8-formula-unit perovskite BaTiO$_{3}$ cell containing 2 Nd in place of Ba and 1 vacant Ba site, most stable configuration found, fully relaxed, P4mm symmetry, pseudocubic a ≤ b ≤ c by LDA (remark: the same calculation in PBEsol on the r2SCAN+rVV10 structure missed its lab check) => ε$_{∞}$ along a 6.56, high-frequency dielectric constant along b 6.56, high-frequency dielectric constant along c 6.18
H$_{3}$PO$_{4}$-promoted hydrolytic cleavage of the Si(NH$_{2}$)$_{2}$-NH bond (Si–N) in cyclic Si(NH$_{2}$)$_{2}$NH(SiH$_{2}$NH) (a cluster model for silicon nitride) in water, 3 additional explicit water molecules, 1 M etchant, associative mechanism by PBE0-D3(BJ)/SMD//B3LYP-D4 (remark: this method missed its lab check) => ΔG(separated reactants → adduct Int4) at 25 °C -81.6 kJ/mol, free-energy change for forming the sixth intermediate (adduct) from the separated reactants at 25 °C -90.7 kJ/mol, free-energy change at 25 °C on going from the separated reactants to the sixth transition state (cleavage of the Si-N bond) -86.1 kJ/mol
SiO$_{2}$ on Si$_{0.75}$Ge$_{0.25}$(001) coherently strained to Si, Si dangling bond (backed by two Si and one Ge, a centre of the Pb family) with N in place of the Si near the interface, 0.9 Å deep in Si$_{0.75}$Ge$_{0.25}$, measured from interface 1 by r2SCAN (remark: one site in one model; not checked against measurements) => passivation reaction energy (negative if exothermic) exchanging atoms with N2 molecules and Si (Fermi level at mid-gap of Si0.75Ge0.25) -1.64 eV
β-Si$_{3}$N$_{4}$(0001) surface with 6.0 NH$_{2}$/nm² and 6.0 NH/nm², reaction Si-N-H* + Si2Cl6 → Si-N-Si(SiCl3)Cl2* + HCl (next cycle's ligand exchange; following N-H* + SiCl4 → N-SiCl3* + HCl and then N-SiCl3* + NH3 → N-SiCl2(NH2)* + HCl and then N-SiCl2(NH2)* + NH3 → N-SiCl(NH2)2* + HCl and then N-SiCl(NH2)2* + NH3 → N-Si(NH2)3* + HCl; the grafted Si is bonded to one NH of the surface; SiCl3 = trichlorosilyl), simulation box cross-sectional area: 1.50 nm2 by rev-vdW-DF2//r2SCAN+rVV10 (remark: r2SCAN+rVV10 missed its lab check on barriers) => forward barrier from the adsorbed state 0.36 eV, E$_{TS}$ relative to the separated reactants -0.62 eV, E$_{a}$,rev (from adsorbed products) 0.09 eV, overall energy barrier including desorption (largest rise from any state to a subsequent one) 0.68 eV
reactant complex (RC) of the protolysis NbF$_{5}$(g) + PH$_{3}$(g) → Nb(PH$_{2}$)F$_{4}$(g) + HF(g), singlet state by r2SCAN-D4//ωB97X-D3(BJ) (remark: not checked against measurements) => H − H(separated reactants) at 298 K -47.2 kJ/mol
reaction Rh(cod)(Cp)* → Rh(cyclo[CH2CH2CHCHCH2CHCHCH])(Cp)* + H* on Rh(211) precovered with 11.2 H per nm², 1.78 nm² cell, cod: 1,5-cyclooctadiene by harmonic transition-state theory on r2SCAN+rVV10//rev-vdW-DF2 (remark: the same calculation in rev-vdW-DF2 missed its lab check on clean surfaces' barriers; the barrier may be too high, as the path starts above the reactants' lowest state; the slab's lower magnetic state isn't used; may be too fast, as any rise to the separated fragments isn't counted) => log10 of the reactive sticking probability at 300 °C, assuming no blocking by the layer 0.0
Al(N(CH$_{3}$)$_{2}$)2(Me-AMD) adsorbed on the Al/Sc-terminated Al$_{3}$Sc(111) surface, Me-amd: N,N'-dimethylacetamidinate by optB88-vdW//rev-vdW-DF2 (remark: the same calculation in rev-vdW-DF2 missed its lab check on binding energies) => harmonic ΔG$_{ads}$ at 200 °C, 10 Pa -0.25 eV, harmonic ΔG$_{ads}$ at 300 °C, 10 Pa 0.09 eV
O interstitial in amorphous Ga-Zn-O (Ga:Zn = 1:2), averaged over sites by HSE06 (relaxed in HSE06) (remark: a learned potential made the glass; not checked against measurements; it may sooner change its charge at some sites; a lower hop is often missed) => lowest single-hop barrier (charge -2, the spare oxide ion moves on) 0.84 eV